Simulation summary

| crystal | method | energy relative to the fluorite structure [meV/atom] |
|---|---|---|
| tetragonal TiH$_{2}$ | PET-OMat-S (machine-learned potential) | -0.65 |